{"formula": "Hf₂TaC₃", "sg": "P3̄m1, trigonal", "xc": "r2SCAN meta-GGA", "bulk modulus [GPa]": 277}
{"formula": "CuPt-ordered GaAlAs2", "sg": "R3m", "xc": "r²SCAN+rVV10", "bulk modulus [GPa]": 76}
{"formula": "AgCd₃InTeSe₄", "sg": "Cm, monoclinic", "xc": "r²SCAN+rVV10", "bulk modulus [GPa]": 49}
{"formula": "Fe5Al4O2N3", "sg": "P-4m2", "xc": "r2SCAN meta-GGA", "bulk modulus [GPa]": 172}
{"formula": "SnSe₂", "sg": "P2/m, monoclinic", "xc": "r²SCAN+rVV10", "bulk modulus [GPa]": 37}
{"formula": "BiGeSbO₆", "sg": "P312, trigonal", "xc": "r2SCAN meta-GGA", "bulk modulus [GPa]": 159}
{"formula": "CuBeAl₂GeAs₃S₂", "sg": "C222, orthorhombic", "xc": "r2SCAN meta-GGA", "bulk modulus [GPa]": 81}
{"formula": "PuO₂(SO₄)", "sg": "P1̄, triclinic", "xc": "r²SCAN+rVV10", "bulk modulus [GPa]": 36}
{"formula": "LiAgGa₂O₄", "sg": "P3̄m1, trigonal", "xc": "r2SCAN meta-GGA", "bulk modulus [GPa]": 147}
{"formula": "Y₃Ge₅Br", "sg": "I4̄m2, tetragonal", "xc": "r²SCAN+rVV10", "bulk modulus [GPa]": 66}
{"formula": "Hf₁₈Te₁₇", "sg": "P4mm, tetragonal", "xc": "r²SCAN+D3", "bulk modulus [GPa]": 49}
{"formula": "CeNi3", "sg": "R-3m", "xc": "r²SCAN+rVV10", "bulk modulus [GPa]": 153}
{"formula": "CoIr₃Ga₄", "sg": "Im3̄m, cubic", "xc": "r2SCAN meta-GGA", "bulk modulus [GPa]": 223}
{"formula": "SrCaRu₂Al₂B", "sg": "I4mm, tetragonal", "xc": "r2SCAN meta-GGA", "bulk modulus [GPa]": 62}
{"formula": "LiBa₂Sr₂AgSc₂HfO₈Te₂", "sg": "I4̄m2, tetragonal", "xc": "r2SCAN meta-GGA", "bulk modulus [GPa]": 91}
{"formula": "TiGeTe4", "sg": "Cmc21", "xc": "r²SCAN+D4", "bulk modulus [GPa]": 27}
{"formula": "Li₃Zn₄In₂AlS₁₀", "sg": "P1, triclinic", "xc": "r²SCAN+rVV10", "bulk modulus [GPa]": 58}
{"formula": "Li₈TlPb₂BiO₁₂", "sg": "C2, monoclinic", "xc": "r2SCAN meta-GGA", "bulk modulus [GPa]": 80}
{"formula": "Li₃YSb₂", "sg": "P3̄m1, trigonal", "xc": "r²SCAN+rVV10", "bulk modulus [GPa]": 48}
{"formula": "Sc3ON2", "sg": "P63/mmc", "xc": "r2SCAN meta-GGA", "bulk modulus [GPa]": 198}
{"formula": "Cu₂WO₄", "sg": "C2/c, monoclinic", "xc": "r²SCAN+U+rVV10", "bulk modulus [GPa]": 76}
{"formula": "NaZn3GaS5", "sg": "P213", "xc": "r²SCAN+rVV10", "bulk modulus [GPa]": 58}
{"formula": "ScMoGaGe₃", "sg": "C2, monoclinic", "xc": "r2SCAN meta-GGA", "bulk modulus [GPa]": 126}
{"formula": "CuMg₄O₅", "sg": "P1, triclinic", "xc": "r²SCAN+U", "bulk modulus [GPa]": 167}
{"formula": "Nb₂Mo₂MnBeAlSi", "sg": "P4/mbm, tetragonal", "xc": "r2SCAN meta-GGA", "bulk modulus [GPa]": 187}
{"formula": "Y7Cr8O24", "sg": "Cm", "xc": "r2SCAN meta-GGA", "bulk modulus [GPa]": 200}
{"formula": "MgTi₂O₄", "sg": "I4₁/a, tetragonal", "xc": "r²SCAN+U", "bulk modulus [GPa]": 163}
{"formula": "In3Ga3As2Se6", "sg": "Pm", "xc": "r²SCAN+rVV10", "bulk modulus [GPa]": 39}
{"formula": "Ba4AgMo5O20", "sg": "P-1", "xc": "r²SCAN+U", "bulk modulus [GPa]": 48}
{"formula": "SrLaSbSe₄", "sg": "Pnma, orthorhombic", "xc": "r²SCAN+rVV10", "bulk modulus [GPa]": 51}
{"formula": "Li2SrSiSe4", "sg": "I-42m", "xc": "r2SCAN meta-GGA", "bulk modulus [GPa]": 39}
{"formula": "Ir2Si3", "sg": "P-3m1", "xc": "r2SCAN meta-GGA", "bulk modulus [GPa]": 221}